{"compound": "amorphous form of InGaZnO4", "system": "O atom (bonded to 1 In, 1 Ga and 2 Zn; 2.65 Å from the defect) at an O vacancy holding one H (charge -1; as H on metal; the missing O was bonded to 2 In, 1 Ga and 1 Zn; nearest metals In at 1.6 Å, In at 2.0 Å, Zn at 2.2 Å, Ga at 3.3 Å and Ga at 3.4 Å)", "method": "LAK on r2SCAN geometries", "remark": "such values missed their lab check; a learned potential made the glass; metals trap two of the electrons, and in HSE06 such forms are almost never as stable as charge +1; the sign means little, as η is near 1", "NQCC C_Q for ¹⁷O [MHz]": 3.43}
{"compound": "amorphous multicomponent oxide with In, Ga and Zn cations in a mole ratio of 2:1:1", "system": "O atom (bonded to 2 In, 1 Ga and 1 Zn at 1.84 to 2.34 Å), quenched structure 1, no defects", "method": "HSE06 on r2SCAN geometries", "remark": "such values missed their lab check; a learned potential made the glass", "NQCC C_Q for ¹⁷O [MHz]": 3.08}
{"compound": "amorphous multicomponent oxide with In, Ga and Zn cations in a mole ratio of 10:1:1", "system": "O atom (bonded to 3 In; to 3 In and 1 Zn without the defect; 2.76 Å from the defect) at an O vacancy holding one H (charge +1; as H on metal; the missing O was bonded to 3 In; nearest metals In at 2.0 Å, In at 2.3 Å, In at 2.4 Å, In at 3.1 Å and In at 3.6 Å)", "method": "HSE06 on r2SCAN geometries", "remark": "such values missed their lab check; a learned potential made the glass", "NQCC C_Q for ¹⁷O [MHz]": 3.69}
{"compound": "amorphous In-Zn-O with In:Zn = 1:5", "system": "O atom (bonded to 1 In and 3 Zn; 2.94 Å from the defect) (the higher in coupling of 2 such) at an O vacancy (charge 0; the missing O was bonded to 1 In and 4 Zn; nearest metals Zn at 1.7 Å, Zn at 1.7 Å, In at 2.3 Å, Zn at 2.3 Å and Zn at 2.4 Å)", "method": "LAK on r2SCAN geometries", "remark": "such values missed their lab check; a learned potential made the glass; it may ionize in a larger cell", "NQCC C_Q for ¹⁷O [MHz]": 1.33}
{"compound": "amorphous multicomponent oxide with In, Ga and Zn cations in a mole ratio of 3:1:2", "system": "O atom (bonded to 1 In, 1 Ga and 2 Zn at 1.95 to 2.22 Å), quenched structure 3, no defects", "method": "DFT (r2SCAN)", "remark": "such values missed their lab check; a learned potential made the glass", "NQCC C_Q for ¹⁷O [MHz]": -2.64, "EFG tensor asymmetry": 0.89}
{"compound": "amorphous multicomponent oxide with In, Ga and Zn cations in a mole ratio of 1:2:1", "system": "O atom (bonded to 1 In and 2 Ga; 3.47 Å from the defect) at interstitial H (charge -1; as a hydroxyl; nearest metals Zn at 2.5 Å, Zn at 2.5 Å, Zn at 2.5 Å, Ga at 3.2 Å and Ga at 3.2 Å)", "method": "DFT (r2SCAN)", "remark": "such values missed their lab check; a learned potential made the glass; metals trap two of the electrons, and in HSE06 such forms are almost never as stable as charge +1; includes a lasting rearrangement of the glass", "NQCC C_Q for ¹⁷O [MHz]": 5.77, "EFG tensor asymmetry": 0.40}
{"compound": "amorphous In-Ga-Zn oxide (In:Ga:Zn = 1:1:2)", "system": "O atom (neighbours Zn at 1.89 Å (which has 4 O), Zn at 1.98 Å (3 O), Zn at 2.05 Å (4 O), Zn at 2.27 Å (4 O); 2.54 Å from the defect) at an O vacancy holding two H (charge 0; as two H on metals; the missing O was bonded to 1 In and 3 Zn; nearest metals Zn at 1.8 Å, In at 2.1 Å, Zn at 2.1 Å, Zn at 2.6 Å and Zn at 3.5 Å)", "method": "DFT (r2SCAN)", "remark": "such values missed their lab check; a learned potential made the glass", "NQCC C_Q for ¹⁷O [MHz]": 1.76, "EFG tensor asymmetry": 0.46}